non-crystalline SiO$_2$ with 4.1 surface OH groups per square nanometer, tris(cyclopentadienyl)lanthanum adsorbed, 1.45 nm² periodic slab, gas held at 10 Pa; transition-state theory on r²SCAN+rVV10 (remark: not checked against measurements; one patch of a glass that a learned potential made; the slab has a lower form); lg θ$_{eq}$ for molecular adsorption at 250 °C, with no reactions considered -0.6
bare Ru(0001) slab, bis(ethylcyclopentadienyl)ruthenium adsorbed on a full inhibitor layer of HCOOH (bound by HCOOH → CHO2* + ½ H2; 7.6 per nm²), 1.57 nm² periodic slab, gas held at 10 Pa; transition-state theory on rev-vdW-DF2//r²SCAN+rVV10 (remark: not checked against measurements; with estimated vibrations); lg θ$_{eq}$ for molecular adsorption at 250 °C, with no reactions considered -7.9
bare W(110), pentakis(dimethylamido)tantalum adsorbed on a full inhibitor layer of (dimethylamino)trimethylsilane (bound by SiMe3(NMe2) → SiC5H14N* + ½ H2; 2.0 per nm²), 1.48 nm² cell, gas at 10 Pa; transition-state theory on rev-vdW-DF2//r²SCAN+rVV10 (remark: not checked against measurements; with estimated vibrations); lg θ$_{eq}$ for molecular adsorption at 250 °C, with no reactions considered -11.5
amorphous Si$_3$N$_4$, surface groups: 4.3 NH$_2$/nm² + 4.3 NH/nm², butanal adsorbed, 1.16 nm² periodic slab, gas held at 10 Pa; transition-state theory on rev-vdW-DF2//r²SCAN+rVV10 (remark: not checked against measurements; one patch of a glass that a learned potential made; the slab has a lower form); lg θ$_{eq}$ for molecular adsorption at 250 °C, with no reactions considered -7.6
non-crystalline Al$_2$O$_3$ with 7.2 surface OH groups per square nanometer, dimethylbis(methylcyclopentadienyl)hafnium adsorbed, 2.22 nm² periodic slab, gas held at 10 Pa; transition-state theory on ωB97M-V//r²SCAN+rVV10 (remark: not checked against measurements; includes a surface proton's move; one patch of a glass that a learned potential made; the slab has a lower form); lg θ$_{eq}$ for molecular adsorption at 250 °C, with no reactions considered -4.2
amorphous HfO2 with 6.7 OH per nm², tetrakis(dimethylamido)hafnium adsorbed on a full inhibitor layer of 3-hexyne (bound by hexyne + H* → C6H11*; 2.5 per nm²), less one molecule per cell,, 1.19 nm² cell, gas at 10 Pa; transition-state theory on r²SCAN+rVV10 (remark: not checked against measurements; one patch of a glass that a learned potential made; with estimated vibrations); lg θ$_{eq}$ for molecular adsorption at 250 °C, with no reactions considered -6.2